hybrid DFT (HSE06) gives an O vacancy near the interface of orthorhombic Hf0.5Zr0.5O2(100) on amorphous Al2O3 (4.6 Å into the orthorhombic Hf0.5Zr0.5O2 from interface 2, at a site bonded to 1 Hf + 2 Zr) (remark: one site in one model; this method missed its lab check) a vertical charge transition level (+1 → 0, at the charge-+1 geometry) above the valence band edge of orthorhombic Hf0.5Zr0.5O2 of 5.03 eV, a structural relaxation energy after vertical charging, q = +1 to q = 0 of 0.93 eV, a vertical charge transition level (0 → +1, at the charge-0 geometry) above the valence band edge of orthorhombic Hf0.5Zr0.5O2 of 3.09 eV, a structural relaxation energy after vertical charging, q = 0 to q = +1 of 1.01 eV and a configuration coordinate displacement ΔQ for the +1/0 transition of 3.0 amu^½ Å.